| Formula | Space group | Case | Theory | Remark | Result |
|---|---|---|---|---|---|
| alpha-quartz SiO₂ | P3₂21 | Re_Si center, total spin moment of 1 μB in the 0 charge state and 2 μB in the -1 charge state, with a metastable structure in the -1 charge state | DD-r2SCAN | - | (0/−1) thermodynamic transition level above the valence band edge 7.35 eV; (0/−1) thermodynamic transition level below the conduction band edge 3.23 eV |
| the reaction SiFI* → SiI* + F* on Si-terminated TaSi2(10-12) | - | - | RPBE//rev-vdW-DF2 | not checked against measurements | ΔE_rxn (species adsorbed separately) -0.49 eV |
| adsorbate-free β-Si₃N₄(0001) | - | C atom (bonded to 3 H and C; C-C 1.52 Å) of intact adsorbed acetylacetone (enol), surface coverage 0.67 nm⁻² | HSE06 ΔSCF on r2SCAN+rVV10 geometries | its lab check passed, but had no case like this; the surface is metastable, as it has a lower form; at best metastable, as a reacted form is lower | C 1s XPS binding energy referred to the vacuum level of the surface before adsorption and calibrated to a single measured peak 290.76 eV |
| CH₃C(N)NCH₂/Cu(111) | - | - | rev-vdW-DF2 | - | d(N_ads–Cu_surf), shortest 1.93 Å; longest C–N bond in the adsorbed species 1.43 Å; intramolecular C–C bond length of the adsorbed species 1.50 Å |
| RhAl | Pm3̄m | Cᵢ center, energetically preferred site, C with 2 Al and 4 Rh neighbors | DFT-r2SCAN | rough, from a coarse k-mesh | relaxation volume ΔV_rel 11.5 Å³ |
| InGaZnO₄ (amorphous, low density, 5.53 g/cm³) | - | O atom (neighbours Ga at 1.84 Å (which has 4 O), Zn at 1.96 Å (4 O), In at 2.04 Å (4 O); 2.08 Å from the defect) at an O vacancy (charge +1; the missing O was bonded to 2 In and 1 Ga; nearest metals In at 2.0 Å, In at 2.2 Å, Ga at 2.8 Å, Zn at 3.8 Å and Zn at 4.0 Å) | DFT-r2SCAN | a learned potential made the glass; this form is never the stable one in HSE06 | N_s↑ − N_s↓ in the atom's PAW sphere 0.005 electrons; p contribution to the atom's net spin in its projector augmented-wave (PAW) sphere 0.046 electrons |
| AuAl₂ | Fm3̄m | decohesion between adjacent (111) planes, fluorite lattice, both fracture surfaces ending in Al layers, originally 1.73 Å apart | r2SCAN+rVV10 on r2SCAN geometries | not checked against measurements | work of cleavage into two relaxed (1×1) surfaces 2.81 J/m^2; rigid decohesion energy (sum over both surfaces, no relaxation) 2.87 J/m^2; maximum traction under rigid separation (estimated at the r2SCAN peak-traction opening) 18.2 GPa |
| gaseous GeF4(NHMe2) | - | name: (dimethylamine)tetrafluorogermanium | ωB97X-D3(BJ) | - | zero-point vibrational energy 2.919 eV |
| Ru(cyclo[CCHCHCHCHCH]) on the Ru(101̄5) surface | - | - | rev-vdW-DF2 | - | nearest-neighbour distance from adsorbate Ru to surface Ru 2.47 Å; d(C_ads–Ru_surf), shortest 2.15 Å; Ru–C bond length in the adsorbate 2.08 Å; longest intra-adsorbate C-C bond length 1.45 Å |
| fragmentation of an isolated Ti(SH)₃ molecule into Ti(SH)₂⁻ and SH upon electron attachment | - | - | B2GP-PLYP-D3(BJ)//ωB97X-D3(BJ) | not checked against measurements; a ground state's spin is unsure; spin-contaminated | thermochemical threshold at 0 K 2.26 eV |
| bare Mo(110) | - | ordered monolayer of the phosphonic acid C4H11O3P (R-PO(OH)2 → RPO3* + H2, R = butyl) | BEEF-vdW on rev-vdW-DF2 geometries | not checked against measurements; a small difference, which magnifies errors | ΔE per added molecule (3.58 → 4.09 molecules/nm², ΔE < 0 favorable) -2.1 eV; ΔE per added molecule (4.09 → 4.77 molecules/nm², ΔE < 0 favorable) -1.9 eV |
| clean tungsten (110) surface | - | reaction [C4H7O]* + Hf(NMe2)4 → NMe2* + [C4H7O]Hf(NMe2)3* (Hf(NMe2)4 = tetrakis(dimethylamido)hafnium) at a full inhibitor layer of butanal (bound by butanal → C4H7O* + ½ H2; 4.0 per nm²), 1.48 nm² periodic slab, gas held at 10 Pa | transition-state theory on rev-vdW-DF2//r2SCAN+rVV10 | not checked against measurements; from a constrained structure, not a true saddle; with estimated vibrations | log10 of the surface reaction rate constant relative to the adsorbed state, k in s⁻¹, T = 250 °C -29.4 |